compound, symmetry, case, functional, remark, result
monoclinic Ca2Ag2Te2ICl, C2/m, -, rev-vdW-DF2, -, harmonic average of the effective mass of holes over crystal directions 0.516 m_e
monoclinic Ba3CaAu2O4Cl2, Pm, -, TM, -, harmonic average of the effective mass of holes over crystal directions 4.301 m_e; excess enthalpy over a mechanical mixture of R-3m Ba2AuO2Cl and R-3m Ca2AuO2Cl 25.05 meV/atom
orthorhombic TaNbN2, Imm2, -, r2SCAN+rVV10, -, harmonic average of the effective mass of holes over crystal directions 0.178 m_e
In3Ga5P4As4, Cm, -, r2SCAN, -, harmonic average of the effective mass of holes over crystal directions 0.184 m_e; excess enthalpy over a mechanical mixture of Pmc21 In2PAs and Pmc21 Ga2PAs 29.27 meV/atom
tetragonal Mg2HgZnS4, I-42m, -, SCAN+rVV10, -, harmonic average of the effective mass of holes over crystal directions 0.484 m_e
HgTeCl, P-1, -, r2SCAN+D3(BJ)+SOC, -, harmonic average of the effective mass of holes over crystal directions 0.313 m_e
Rb2CuAuI2Br4, Fmmm, -, PBEsol, -, harmonic average of the effective mass of holes over crystal directions 0.237 m_e
MgCdZn4O6, C2/m, -, r2SCAN, -, harmonic average of the effective mass of holes over crystal directions 1.007 m_e
monoclinic SrMg5O6, C2/m, -, vdW-DF-cx, -, harmonic average of the effective mass of holes over crystal directions 0.908 m_e
monoclinic Au3Al3SeS5, Cm, -, PBEsol+D3(BJ), doubtful, harmonic average of the effective mass of holes over crystal directions 0.605 m_e
orthorhombic CdZn4S3Te2, Imm2, -, r2SCAN, -, harmonic average of the effective mass of holes over crystal directions 0.538 m_e
tetragonal MgAg2SiTe4, I-42m, -, r2SCAN, -, harmonic average of the effective mass of holes over crystal directions 0.281 m_e
cubic LiZrRhPb, F-43m, -, r2SCAN+SOC, -, harmonic average of the effective mass of holes over crystal directions 0.896 m_e
rhombohedral SnLa2PbO6, R3, -, r2SCAN, doubtful, harmonic average of the effective mass of holes over crystal directions 3.028 m_e
orthorhombic K2Au2ZrTe4, C222, -, BLYP, doubtful, harmonic average of the effective mass of holes over crystal directions 0.782 m_e
orthorhombic Sr2Ca2Bi2S, Fmmm, -, r2SCAN, -, harmonic average of the effective mass of holes over crystal directions 0.280 m_e
orthorhombic Ba3CaSe4, Cmmm, -, HSE06, -, harmonic average of the effective mass of holes over crystal directions 0.465 m_e
HgI2, I41/amd, "sheet, 2 layers", LDA, -, harmonic average of the effective mass of holes over crystal directions 0.897 m_e
CuAgNb2O6, P21, -, SG4, doubtful, harmonic average of the effective mass of holes over crystal directions 3.035 m_e
tetragonal AgBiF4, P4/mmm, -, vdW-DF3-opt2, doubtful, harmonic average of the effective mass of holes over crystal directions 5.637 m_e
monoclinic Ba2CaSnTe4, P2/m, -, HSE06, -, harmonic average of the effective mass of holes over crystal directions 0.636 m_e
Tl2TaNbO2Br8, P1, -, rev-vdW-DF2, -, harmonic average of the effective mass of holes over crystal directions 0.563 m_e; excess enthalpy over a mechanical mixture of C2 TlNbOBr4 and C2 TlTaOBr4 1.677 meV/atom
orthorhombic InAlS3, Cmc21, -, r2SCAN+D3(BJ)-ATM, -, harmonic average of the effective mass of holes over crystal directions 0.943 m_e
monoclinic TaGaOCl4, C2, "two-dimensional crystal, 2-layer-thick film", r2SCAN+rVV10, -, harmonic average of the effective mass of holes over crystal directions 0.661 m_e
tetragonal Ta2Ir2AlSb, I-42d, -, TASK, -, harmonic average of the effective mass of holes over crystal directions 0.595 m_e
Ga2TeSe, Pnma, -, PBEsol+D3, -, harmonic average of the effective mass of holes over crystal directions 0.160 m_e
tetragonal KLiAgVO4, I-4, -, HSE06, -, harmonic average of the effective mass of holes over crystal directions 4.524 m_e; excess enthalpy over a mechanical mixture of I-42m KAg2VO4 and I-42m KLi2VO4 -19.72 meV/atom
Zr4Rh4Sb3As, P-43m, -, GAM, -, harmonic average of the effective mass of holes over crystal directions 0.440 m_e; Hill-averaged shear modulus GH 60.83 GPa; E_VRH 157.1 GPa; maximum zone-centre vibrational frequency of the computational cell 215.3 cm-1; excess enthalpy over a mechanical mixture of F-43m ZrRhSb and F-43m ZrRhAs 12.90 meV/atom; Poisson's ratio (Voigt–Reuss–Hill average) 0.291
AgBC4P3N, R3m, -, PBEsol, doubtful, harmonic average of the effective mass of holes over crystal directions 1.589 m_e
InGa4P5, R3m, -, PBEsol, -, harmonic average of the effective mass of holes over crystal directions 0.251 m_e
monoclinic Pb4SSe3, C2/m, -, r2SCAN-L, doubtful, harmonic average of the effective mass of holes over crystal directions 0.159 m_e
monoclinic Hf2Zr2SnS10, C2/m, "two-dimensional crystal, 1-layer", r2SCAN+D3(BJ), -, harmonic average of the effective mass of holes over crystal directions 0.382 m_e